DFT results

crystal; space group; system; functional; remark; result
Sn6Fe4Mg; I-42m, No. 121; (100) facet, 9.8 Å film; HISS; -; magnetic moment 0.98 Bohr magnetons per atom
RuScBa2O6; Fm-3m, No. 225; neutral Sc self-interstitial, 30-atom cell; PBEsol+DMFT; not the ground state; "largest local d moment surviving at long times in the paramagnet 2.353 μB; largest instantaneous d-shell magnetic moment 2.665 μB"
Fe; -; (0001) film, about 8 Å thick, with Ag for the outermost Fe; LDA+SOC; -; magnetic moment 0.26 Bohr magnetons per atom
WIr2Al; P4/mmm; (110) surface, 10.0 Å film; PBEsol; -; WF 4.87 eV
AgSrO2; C2/m, No. 12; -; HSE06; -; formation enthalpy -1.46 eV per atom
BaSrZnAl; R3m; neutral Ba-on-Sr antisite, 28-atom cell, from the pure elements; PBEsol; -; defect formation enthalpy ΔH_f 0.04 eV
RuTa2; P-3m1, No. 164; -; r2SCAN; -; density of states within about 0.4 eV of the Fermi energy 0.427 states/eV per atom
CaRhPtGa2; P4/nmm; -; HSE06; doubtful; density of states within about 0.2 eV of the Fermi energy 0.272 states/eV per atom